Computed values

m-ZrO2, Ta_Zr-V_O complex, -1 charge state, on the oxygen site with 4 zirconium neighbors between 2.15 and 2.27 Å by DFT-r2SCAN (remark: the vacancy's electrons may be shared out unevenly) -> Bader charge of one Zr atom 2.7 Å from the defect center 2.42 e, Bader charge of one O atom 2.8 Å from the defect center -1.34 e, Bader charge of one O atom 3.1 Å from the defect center -1.28 e, mean net Bader charge of 2 oxygen atoms located 3.2 Å from the center of the defect (algebraically lower of 2 site types there) -1.38 e, Bader charge on a single O atom at 3.2 Å from the defect centre, the higher of 2 distinct values there -1.31 e, Bader charge of one O atom 3.4 Å from the defect center -1.31 e